Computed values

| crystal | symmetry | system | theory | remark | result |
|---|---|---|---|---|---|
| amorphous In-Ga-Zn oxide (In:Ga:Zn = 5:1:6) | - | O atom (bonded to 2 In and 2 Zn at 1.97 to 2.31 Å), defect-free, quenched sample 5 | LAK on r²SCAN geometries | such values missed their lab check; a learned potential made the glass | ¹⁷O quadrupolar coupling constant C_Q -2.34 MHz |
| Ge(100)-(2×1), with one H on each dimer atom | - | etch step (*Ge)2GeBr2 + HBr(g) → (*Ge)GeBr3 + *GeH (HBr breaking the Ge-Ge back bond; once the site has reacted with 1 HBr), 1.28 nm² cell | HSE06-D3(BJ)//r²SCAN+rVV10 | its k-points omit Γ, so the gap may be too wide | theoretical electronic band gap of the thin slab prior to the step, with surface states included 1.85 eV; vacuum-aligned HOMO level of the starting slab -5.42 eV; slab conduction band minimum (CBM) including surface states, relative to vacuum, before reaction -3.57 eV; theoretical electronic band gap of the thin slab model at the end of the step, including surface states, with any evolved gas removed 1.73 eV; position of the slab's highest occupied electronic level after the step and loss of any gaseous product (vacuum level set to zero) -5.65 eV; position of the slab's lowest empty electronic level after the step and loss of any gaseous product (vacuum level set to zero) -3.92 eV |
| hydroxylated anatase TiO2(001) at a terminal OH coverage of 4.7 nm⁻² | - | I atom (in I3Ti; bonded to Ti; accepting an H bond from O; one of 3 alike) of the adsorbed product of the step O-H* + TiI4 → O-TiI3* + HI, areal coverage of 0.78 per square nanometer | PBEsol ΔSCF on r²SCAN+rVV10 geometries | its lab check passed, but had no case like this; the real surface's full reconstruction is left out; the product may have lower forms | I 3d5/2 BE (vs. E_vac of the adsorbate-free surface, one-point calibration to experiment) 624.42 eV |
| an O vacancy near the interface of Al2O3 on In-terminated InAs(001) | - | 0.4 Å into the amorphous Al2O3 from interface 1, the upper cation-terminated (001) face of InAs against Al2O3, total charge +1, reaction: H in the O vacancy → the vacancy + H on a nearby anion | r²SCAN + transition-state theory with a kT/h prefactor | one path at one site in one model; an end point may not be fully relaxed; may include a change elsewhere in the stack; not checked against measurements | log10(k_forward [s⁻¹]), ZPE included, at 125 °C -8.2; log10(k_forward [s⁻¹]), ZPE included, at 400 °C 0.7; decadic logarithm of the ZPVE-corrected rate constant of the reverse reaction in s⁻¹ at 125 °C 3.0; decadic logarithm of the ZPVE-corrected rate constant of the reverse reaction in s⁻¹ at 400 °C 7.3 |
| theta-aluminum oxide | - | oxygen divacancy, charge +1, spin 1/2, on the O site with 3 Al at a mean 1.83 Å and the O site with 3 Al at a mean 1.79 Å, about C1 symmetry, nucleus: Al with 2 O at 1.78 to 1.81 Å, with the most spin | r²SCAN on HSE06 geometries | this charge is never the stable one | net unpaired spin inside the atomic Voronoi polyhedron 0.284 electrons |
| SMoSe/SeMoS bilayer of Janus MoSSe in the AbA BcB configuration | - | biaxial strain of -4%, stacking sequence read from the bottom up, capital letters denote anions | HSE06 on r²SCAN+rVV10 geometries | not checked against measurements | energy of the valence band top at K measured from the vacuum level above -6.324 eV; layer 1 contribution to the VBM (layers counted from the bottom) 0.00 %; layer 2 contribution to the VBM (layers counted from the bottom) 100 %; CBM energy at 0.56 of the distance from Γ to K, referenced to the top-surface vacuum level -4.468 eV; layer-projected weight of the conduction band minimum (CBM) on layer 1 from the bottom 54 %; layer-projected weight of the conduction band minimum (CBM) on layer 2 from the bottom 46 % |
| reaction RhCl3* + H* → RhCl2* + HCl* on Si-terminated MnP-type RhSi(011) (axes b < a < c) precovered with 15.2 H per nm² | - | lateral cell area: 1.58 nm² | harmonic transition-state theory on optB88-vdW//rev-vdW-DF2 | the same calculation in rev-vdW-DF2 missed its lab check on clean surfaces' barriers; an adsorbed state may be short-lived; the barrier may be too low, as DFT didn't follow the whole path; a lower path may have been missed; may be too fast, as any rise to the separated fragments isn't counted | log10 of the forward reaction rate per site in s⁻¹ at unit coverages and 200 °C 1.6; log10 of the forward reaction rate per site in s⁻¹ at unit coverages and 300 °C 3.8; log10 of the forward reaction rate per site in s⁻¹ at unit coverages and 400 °C 5.4 |
| surface reaction CH3O* → CH3* + O* over θ-CuAl2(101) (Al/Cu termination) | - | - | RPBE//rev-vdW-DF2 | not checked against measurements | ΔE_rxn (species adsorbed separately) -0.94 eV |
| transition state for the gas-phase silylation reaction CoCl2 + SiH2Cl2 → Co(SiHCl2)Cl + HCl | - | quartet surface | ωB97X-D3(BJ) | - | Co-Cl distance (breaking bond) 2.49 angstrom; Mayer bond order for the Co-Cl bond being cleaved 0.34; H-Si distance (breaking bond) 3.68 angstrom; Mayer bond order for the H-Si bond being cleaved 0.00; incipient Co–Si bond distance 3.23 angstrom; Mayer bond order of the developing cobalt–silicon bond 0.05 |
| 4H-polytype SiC(0001) with every topmost Si atom bearing one OH | - | ordered monolayer of the silanetriol C2H8O3Si (O-H* + R-Si(OH)3 → O-Si(OH)2R* + H2O, R = ethyl), molecular coverage 4.88 nm⁻², 2 per periodic cell | BEEF-vdW on rev-vdW-DF2 geometries | this kind of calculation missed its lab check; on the hexagonally stacked one of this polytype's two terraces; such changes were mostly too negative; the silanes aren't cross-linked; the uncoated slab has two close forms, which differ in work function | surface-dipole contribution to the work function change on coating (vacuum-level step, no band bending) -0.15 eV |
| gas-phase dissociation ZrCl3(hfac) → ZrCl2(hfac) + Cl | - | hfac: hexafluoroacetylacetonato | ωB97M-V//ωB97X-D3(BJ) | not checked against measurements | dissociation energy at 0 K 3.71 eV |
| V_O filled by one H in amorphous In-Ta-O, In:Ta = 5:1 | - | Fermi level at the CB minimum, reservoirs ½O2 and ½H2 | DD-PBE0 | a learned potential made the glass; not checked against measurements; single trapped electrons weren't searched, and may be lower in hybrids; at some sites another trap is over 1 eV lower | root-mean-square deviation of the formation energy from its site average, charge -1 0.64 eV |
| ordered Hf0.5Zr0.5O2 | No. 7 | Al atom occupying a Hf lattice site, total spin moment of 2 μB in the +1 charge state and 1 μB in the 0 charge state | DD-r²SCAN | the same atoms are lower as another defect; the host also self-traps holes; such values missed their lab check | E_abs for hole photoemission to the valence band from q = +1 (vertical) 2.50 eV |
| AlN(10-10), with one NH2 on each top Al and one H on each top N | - | Cl atom (bonded to Si; one of 2 alike) of intact adsorbed SiCl4, coverage 1.08 per nm² | r²SCAN ΔSCF on r²SCAN+rVV10 geometries | not checked against measurements | Cl 2p3/2 XPS chemical shift referenced to the Cl atom bonded to Si in the free SiCl4 molecule -4.59 eV; ΔBE_initial(Cl 2p3/2) vs. Cl bonded to Si in SiCl4(g) -3.36 eV; final-state term of ΔBE(Cl 2p3/2) vs. gas-phase SiCl4 (reference Cl bonded to Si) -1.23 eV |
| amorphous In-Zn oxide (In:Zn = 5:1) | - | In atom (bonded to 5 O; 3.28 Å from the defect) at interstitial H (charge -1; as H on metal; nearest metals In at 1.8 Å, In at 2.2 Å, In at 2.8 Å, In at 3.0 Å and In at 3.3 Å) | DFT (r2SCAN) | not checked against measurements; a learned potential made the glass; the structure isn't a minimum in HSE06; usually not the lowest form at this charge; without the cell's charged background, about 0.2 eV higher per unit of positive charge; with the core hole its sign may differ | In 1s binding energy shift in the initial-state approximation, relative to the In mean in the pristine film -0.03 eV; ΔE_B(In 1s, initial state) with respect to the same site in the defect-free cell 0.09 eV |
| Ga-Zn-O in the amorphous phase (Ga:Zn at. ratio 2:1) | - | O atom (neighbours Ga at 1.86 Å (which has 4 O), Zn at 1.98 Å (4 O), Zn at 2.00 Å (5 O)), defect-free, melt-quenched sample 3, broadened by 1 eV, energy scale aligned to the experimental peak of ZnO | r²SCAN with a full core hole | not checked against measurements; a learned potential made the glass | maximum cross-section σ_max of the 1st of 4 O K-edge absorption peaks 0.89 Mb; O K-edge absorption cross section at the 2nd of 4 peaks 0.88 Mb; O K-edge absorption cross section at the 3rd of 4 peaks 0.76 Mb; maximum cross-section of the 4th of 4 peaks in the O K-edge absorption spectrum 0.48 Mb |
| an extra B atom in amorphous Ti60Ni40 | - | in one cell, at the most stable site, with nearby atoms Ni 2.12, Ni 2.17, Ti 2.32, Ti 2.39, Ti 2.44, Ti 2.45, Ti 2.53, Ti 2.56, Ti 2.59 Å away, without zero-point energy | PBEsol on rescaled r²SCAN geometries | not checked against measurements; a most stable site has a host atom moved to another place, and a lower one may have been missed; a learned potential made the glass | solution energy at the most stable site per atom, relative to α-rhombohedral B -1.80 eV |
| intermediate in the aqueous cleavage of the Si-O bond of Si(C(CH3)3)(CH3)2-OSiH3 (a cluster model of a silylated oxide or low-k film) by F⁻ | - | 3 further explicit waters, etchant at 1 mol/L, associative path; at this point: adduct | B3LYP-D4/C-PCM | - | length of the Si–O bond to the leaving group 1.863 angstrom; Si-F bond length (entering group) 1.922 angstrom; ∠(new ligand–central atom–leaving group) 169 deg |
| otherwise clean (001) surface of InAs in the β2(2×4) structure | - | reaction Cl* + H* → HCl(g) (recombinative desorption) at a threefold atom at the trench's edge and the dimer atom that it bears (In-Cl and As-H), lateral cell area of 2.96 nm² | r²SCAN+rVV10 | - | ΔE_ZPE of activation -0.10 eV; change in the reaction energy on including ZPE, with the products fully separated -0.05 eV |
| amorphous phase of In-Ga-Zn-O with 10:1:1 cation stoichiometry | - | O atom (bonded to 4 In at 2.13 to 2.31 Å), quenched sample no. 6, free of defects | r²SCAN with semicore states | such values missed their lab check; a learned potential made the glass | ¹⁷O quadrupolar coupling constant C_Q -1.75 MHz |
| In-Ga-O in the amorphous phase (In:Ga at. ratio 1:5) | - | mean spectrum of 64 random O atoms, pristine, broadened by 1 eV, energies aligned to the experimental peak of ZnO | LAK with a full core hole on r²SCAN geometries | such values missed their lab check; a learned potential made the glass | oxygen K-edge XAS onset (0.25 Mb cross-section threshold) 532.56 eV; intensity-weighted mean energy of the O K-edge absorption (528–548 eV) 538.82 eV; oxygen K-shell absorption peak energy E_p (only peak) 534.6 eV |
| bare GaN(10-10) | - | Ge atom (in GeH3; bonded to 3 H, and to N of the surface) of reacted GeH4 (split into GeH3 (on N) and H (on Ga)), coverage 1.01 per nm² | r²SCAN+rVV10 | other products may be lower | shortest Ge–H bond 1.52 angstrom; max. Ge-H bond distance 1.60 angstrom; length of the Ge-N bond to the substrate 1.86 angstrom; height along the surface normal, measured from the adsorbate-free slab's topmost heavy atom 1.7 angstrom |
| gas-phase ion-pair formation e⁻ + Hf(NiPr2)(OMe)3 → Hf(NiPr2)(OMe)2⁺ (rearranged) + OCH3⁻ + e⁻ | - | - | B2GP-PLYP-D3(BJ)//ωB97X-D3(BJ) | not checked against measurements | reaction threshold energy from thermochemistry at 0 K 8.93 eV |
| (2×1) reconstruction of clean Si(001) | - | band of the umbrella of SiH3 bonded to C (mixed with the antisymmetric deformation of SiH3 bonded to C; one mode per cell) at the reacting site after the step SiH4(g) → SiH3* + H* (at the two atoms of one dimer (bare Si and bare C)), A_cell = 2.4 nm² | r²SCAN+rVV10 | not checked against measurements; the structure has an imaginary mode, so may not be a minimum; the product may have lower forms | infrared intensity per cell for polarization perpendicular to the surface 25 km/mol |